Simulation summary

[r2SCAN0] ordered Mg2Si0.5Ge0.5 [P4/mmm]: calculated band gap E_g = 1.16 eV
[HSE06] half-Heusler BiPdLu: calculated band gap E_g = 0.00 eV
[HSE06] SrMgZn intermetallic, (001)-cut slab, about 8 Å thick (on the ordered crystal's own axes), with Ba for the outermost Sr: calculated band gap E_g = 0.00 eV
[r2SCAN0] SrTi3O7 [P21/m]: calculated band gap E_g = 5.05 eV
[MVS] calcium cobalt silicide CaCo2Si2 [I4/mmm]: calculated band gap E_g = 0.00 eV
[vdW-DF2] Al6In3BC2 [C2/m]: calculated band gap E_g = 0.00 eV
[PBEsol] calcium lanthanum nitride Ca2LaN2 [R-3m], (11-20) face, 5.5 Å film: calculated band gap E_g = 0.00 eV
[HSEsol] Ti6CrMn3Ir2 intermetallic [Amm2]: calculated band gap E_g = 0.00 eV
[r2SCAN+D3(BJ)] magnesium copper aluminum germanide Mg3CuAl3Ge2 [P-62m], (10-10) face, 11.6 Å film: calculated band gap E_g = 0.00 eV
[HSE06+D3(BJ)] iron tantalum telluride FeTaTe3 [P21/m], isolated sheet, 1 layer: calculated band gap E_g = 0.00 eV
[PBEsol] V5W2Cr [I4/mmm], (100) surface, 10.6 Å film: calculated band gap E_g = 0.00 eV
[WC] RuCoCu2Al6 intermetallic [P3m1]: calculated band gap E_g = 0.00 eV
[vdW-DF3-opt2] CoSiGe [P4/nmm]: calculated band gap E_g = 0.00 eV
[HSE06] Zr2FeIn intermetallic [P4/mmm], (110) face, 11.1 Å film: calculated band gap E_g = 0.00 eV
[PBEsol+D3(BJ)] tin germanide SnGe2 [C2/m], (100) face, 12.6 Å film, hydrogen-capped: calculated band gap E_g = 0.22 eV
[HSE06] rubidium gold selenide RbAuSe [Cmcm], (100) face, 13.5 Å film: calculated band gap E_g = 2.57 eV
[HSE06] TlHCl2 [P21/m], isolated sheet, 1 layer: calculated band gap E_g = 4.25 eV
[HSE06] Fe5AlSi4 [P4/mmm], (110) surface, 7.8 Å film: calculated band gap E_g = 0.00 eV
[HSE06] yttrium zirconium nitride Y5ZrN6 [C2/m], (010) face, 5.1 Å film: calculated band gap E_g = 0.00 eV
[HSEsol] barium magnesium silver silicide BaMg2AgSi [I4mm], (100) face, 4.5 Å film: calculated band gap E_g = 0.00 eV
[r²SCAN] sodium lithium cobalt hydride Na2LiCoH6 [P-3m1], (11-20) face, 10.0 Å film: calculated band gap E_g = 1.88 eV
[HSE06] RuIrCo4 intermetallic [Amm2], (010) face, 6.5 Å film: calculated band gap E_g = 0.00 eV
[HSE06] copper mercury indium telluride CuHgInTe3 [Cm]: calculated band gap E_g = 0.53 eV
[HISS] V3W intermetallic [Fm-3m], (110) face, 6.4 Å film: calculated band gap E_g = 0.00 eV
[HSE06] AgCuIn2Te3S [Cm]: calculated band gap E_g = 0.65 eV
[r²SCAN] lanthanum iridium platinum silicide LaIrPtSi2 [P4/nmm]: calculated band gap E_g = 0.00 eV
[BLYP] lanthanum indium telluride La4InTe3 [I4/mmm], (100) face, 6.4 Å film: calculated band gap E_g = 0.00 eV
[HSE06] vanadium niobium oxide VNbO4 [Pbcn] (remark: doubtful): calculated band gap E_g = 1.46 eV
[HISS] Fe4Pd4Ni [I4/mmm], (001) surface, 5.4 Å film: calculated band gap E_g = 0.00 eV
[HSE06] thallium cadmium antimonide TlCdSb, (010)-cut slab, about 10 Å thick, with In for the outermost Tl: calculated band gap E_g = 0.35 eV
[HSEsol] lithium borocarbide [P-6m2]: calculated band gap E_g = 0.00 eV
[HSE06] magnesium monoxide: calculated band gap E_g = 6.59 eV; vs expt.: band gap 8.0 eV (NaCl type)